HSE06 gives Br2 S1 Si2 (C2/m) a computed band gap E_g of 1.7 eV.